Be₄SiO₃N₂ in #119
functional: hybrid DFT (HSE06)
formation enthalpy: -2.2 eV/atom

CuTe5 in Cmcm
functional: rev-vdW-DF2
formation enthalpy: 0.0 eV/atom